| Crystal | Space group | Case | Theory | Remark | Result |
|---|---|---|---|---|---|
| ZnScMg$_{2}$ | F-43m | - | PET-OMat-S (machine-learned potential) | - | formation energy from the elements -0.14 eV/atom |
| YRhS | F-43m | - | DFT-PBEsol | - | lowest optical phonon frequency at Γ (imaginary shown as negative) 137.4 1/cm |
| RuCrNb$_{2}$ | Fm-3m | - | vdW-DF-C09 | - | atomic volume 15.0 Å^3/atom |
| ordered Mg$_{0.4}$Zn$_{0.6}$Se$_{0.4}$Te$_{0.6}$ | R3m | - | DFT-r2SCAN | without LO-TO splitting | ω$_{max}$(Γ) 301 1/cm |
| KTe (dipotassium ditelluride) | Pbam | (001) biaxial strain, ε = -0.8% | DFT-r2SCAN | doubtful | relative permittivity ε$_{r}$ (electronic contribution, averaged over directions) 6.281; orientationally averaged refractive index in the long-wavelength limit 2.506 |
| AlInTe$_{3}$ | P2$_{1}$/m | - | DFT-r2SCAN | - | average distance from the In site to its 6 nearest neighbors 3.071 angstrom |
| ordered Sr$_{1.5}$Ca$_{0.5}$Ga | P4/mmm | - | DFT-r2SCAN | - | atomic volume 35.5 Å^3/atom |
| ScY$_{2}$MgC | P4/mmm | - | PET-MAD-S 1.6 (machine-learned potential) | - | B$_{0}$ 77 GPa |